formula & space group & case & method & remark & result & measured \\
\hline
YSc2N3 & P21/m & - & PBEsol & - & lowest optical-branch frequency at the BZ center (negative for an imaginary mode) 144.9 cm⁻¹ & - \\
CrCoNi2B4 & Pm & +1.5% (001) biaxial strain, out-of-plane dimension fixed & PBE & - & electronic DOS in a window of about ±0.2 eV centered on the Fermi energy 0.505 states/eV per atom; E_strained − E_unstrained 6.782 meV atom⁻¹; average in-plane normal stress (+ tensile, − compressive) 8.825 GPa & - \\
Ba3ZrTi2O9 & Cmm2 & - & r²SCAN & - & theoretical minimum direct band gap 2.840 eV & - \\
AuCr2RuO4 & C2/m & - & r²SCAN & not the ground state & electronic DOS in a window of about ±0.2 eV centered on the Fermi energy 0.301 states/eV per atom; spin polarization near the Fermi level -25.56 %; maximum local spin moment 2.900 μB & - \\
CuSn2ZnO4 & P4mm & - & LDA & doubtful: it includes the strain energy of another functional's geometry & heat of formation -1.3 eV/atom & - \\
Al4HfZrC5 & R3m & -1.6% biaxial strain in the (0001) plane & PBE & - & mean atomic volume 12 A^3/atom & - \\
anatase titanium dioxide & - & ε_biax = +3% in the (100) plane & GFN1-xTB (tight binding) & - & E_strained − E_unstrained 5.964 meV atom⁻¹; average in-plane normal stress (+ tensile, − compressive) 3.061 GPa & - \\
ordered Hf0.5Zr0.25Ti0.25S2 & I-42m & - & PBEsol & - & ρ_calc 5.284 g/cm³; mean nearest-neighbour distance 2.424 Å; cell length a 6.101 Å; lattice parameter c 12.71 Å; mean first-shell distance at the S site 2.482 Å & - \\
ordered InTe0.25Se0.5S0.25 & P3m1 & - & SevenNet-l3i5+D3(BJ) (machine-learned potential) & without LO-TO splitting & highest optical phonon frequency at Γ 251 cm⁻¹ & - \\
Pb3C2Ge & Pm & - & PET-OMat-S (machine-learned potential) & - & shear modulus (VRH average) 30.53 GPa; VRH Young's modulus 77.65 GPa & - \\
BiSb7Te12 & R3m & ε_biax = -1% in the (0001) plane & PBE+D3 & - & E_strained − E_unstrained 1.475 meV atom⁻¹; average in-plane normal stress (+ tensile, − compressive) -0.710 GPa & - \\
ordered Si1.5Ge0.5C & Cmc21 & at p = 16 GPa & PBEsol & - & first-shell C bond distance (max.) 1.889 Å; volumetric strain -8.969 % & - \\
ordered Zn2Sn0.5Si0.5O4 & I-4 & - & r²SCAN & - & mean atomic volume 12 A^3/atom & - \\
3R-WS2 & R3m & -1% uniaxial strain along [0001] & HSE06@PBE & - & theoretical VBM–CBM gap 1.3 eV & unstrained WS2 (3R, R3m): optical gap = 2.07 eV \\
Ga2PAs & Cmm2 & -3% uniaxial strain along [100] & HSE06@PBE & - & theoretical minimum direct band gap 1.833 eV & GaP0.5As0.5 (alloy, F-43m): smallest direct gap = 2.04 eV (polycrystal, 1e+17 carriers per cm³, 300 K, electroreflectance) \\
ordered Ta0.5Nb0.5N & Pm & - & PBE & - & electronic DOS in a window of about ±0.4 eV centered on the Fermi energy 0.090 states/eV per atom & - \\